Simulation summary

| Compound | Method | Remark | Molar enthalpy of reaction, Δ_rH_m, at 298 K [kJ/mol] | Reaction entropy at 298 K and 1 bar [J/(mol K)] |
|---|---|---|---|---|
| gas-phase reaction Sc(OEt)3 + NH3 → Sc(NH2)(OEt)2 + EtOH | PBE0-D3(BJ) | not checked against measurements | 72.2 | -4 |